Computed values

Ni4Si4Ta3 (Immm)
functional: r2SCAN
bulk modulus B_0: 228 GPa